Calculated properties

* CaTi2O5 [Pbam], N on O's site, site 4h at 0.16 0.07 0.5, in the growth that favours it most: r2SCAN with HSE06 band edges (remark: further charges may be stable) E$_{f}$(q = +3, E$_{F}$ = E$_{VBM}$) -2.63 eV, E$_{f}$(q = +2, E$_{F}$ = E$_{VBM}$) -0.99 eV, E$_{f}$(q = +1, E$_{F}$ = E$_{VBM}$) 0.16 eV, E$_{f}$(q = 0, E$_{F}$ = E$_{VBM}$) 2.37 eV, E$_{f}$(q = -1, E$_{F}$ = E$_{VBM}$) 4.17 eV
* C$_{8}$H$_{2}$Mn$_{2}$O$_{6}$(02-21) [R-3], outermost layer half a plane of O, subsurface O, half a plane of O, C, H, Mn, HO, Mn, HC, O, C, C$_{2}$O$_{2}$, 2 C, MnC, C, O, CO, 2 C, 2 C, CO, O, C, MnC, 2 C, C$_{2}$O$_{2}$, C, O, HC, Mn, HO, Mn, H, C, 2 O, O, O, 2 O and C, from the bulk band edges: r2SCAN+rVV10 ionisation energy 5.75 eV
* C12H8Hg2I4N6 [P-1], (111) surface, ending in I (out of C2N2I) over I, from the bulk band edges: HSE06 ionisation energy 7.22 eV
* MgBa$_{2}$P$_{2}$ [Cmc2$_{1}$], neutral vacant P site, site 4a at 0 0.45 0.81, P-rich: r2SCAN+rVV10 formation energy before relaxation 3.92 eV
* SrMgIn3 [I-4m2], (101) surface, ending in Sr over In: r2SCAN work function Φ 2.57 eV
* Sr3EuRhO6 [R-3c], (11-20) surface, ending in 2 Sr over 2 O: r2SCAN direction-averaged surface stress (tensile positive) 0.7 N/m
* V$_{3}$S$_{5}$ [P1]: r2SCAN energy above hull (E$_{hull}$) 56 meV/atom, cohesion energy 4.71 eV per atom, calculated density 3.82 g/cc
* RuHg$_{2}$KBr$_{8}$ [P-1]: r2SCAN+rVV10 local magnetic moment on Ru 0.77 μ_B
* ordered Cd$_{0.5}$Zn$_{0.5}$Se [P-4m2], vacant Zn site: HSE06 (remark: further charges may be stable) (+2/0) transition level above the valence band 0.37 eV, (+2/0) transition level below the conduction band 1.47 eV, (0/−2) transition level above the valence band 0.72 eV, (0/−2) transition level below the conduction band 1.12 eV
* FeSrP$_{2}$O$_{7}$(011) [P2$_{1}$/c], outermost layer Sr, subsurface half a plane of O, Fe and O: r2SCAN+U bulk CBM minus lowest unoccupied surface-state energy 0.45 eV, direction-averaged surface stress (tensile positive) 0.0 N/m
* wurtzite gallium nitride [P6$_{3}$mc], Cd-on-Ga substitution: DD-RSH-CAM (+1/0) donor level above the valence band 0.60 eV, donor ionization energy (+1/0) 3.03 eV, acceptor ionization energy (0/−1) 1.02 eV, (0/−1) acceptor level below the conduction band 2.61 eV [expt.: GaN (P63mc): defect level above the valence band = 550 meV (for Cd, acceptor)]
* Sb2S1.125Se1.875 [Pnma], random alloy: HSE06 band gap to the lowest conduction band at (0.5, 0, 0) on the Brillouin zone boundary 1.79 eV, band gap from the valence band maximum to the conduction band edge near k = (0.04, 0.28, 0.01) 1.88 eV